With r²SCAN, we obtain for KAgTe [P-62m] a DOS within ~0.4 eV of E$_F$ of 0.155 states/eV per atom.
With HISS, we obtain for CaAgAuIn [#216] a DOS within ~0.4 eV of E$_F$ of 0.324 states/eV per atom and an excess enthalpy over a mechanical mixture of Fm$\bar{3}$m CaAg$_2$In and Fm$\bar{3}$m CaAu$_2$In of -13.13 meV atom⁻¹.
With HSE, we obtain for CuAuSn [#131] a DOS within ~0.4 eV of E$_F$ of 0.320 states/eV per atom and a max. Γ phonon freq. (computed cell) of 198.3 cm^-1.
With r2SCAN+rVV10, we obtain for chromium monocarbide [#225] a DOS within ~0.4 eV of E$_F$ of 0.559 states/eV per atom, a spin polarization near the Fermi level of 75.60 % and a largest single-site spin moment (m$_{max}$) of 1.993 μB.